Simulation summary

At the DFT-PBE level, Te$_{\mathrm{I}}$ in NaCl-type TlI (1 in every 16 substituted) (remark: doubtful) shows a net spin magnetic moment per cell of 0.248 Bohr magnetons and a maximum local spin moment of 0.056 Bohr magnetons.
At the DFT (LDA) level, the α-CdSO₄(100) surface (Pmn2₁) (film 13.0 angstroms in thickness) (remark: doubtful: it includes the strain energy of another functional's geometry) shows a γ$_{surf}$ of 0.6 J m-2.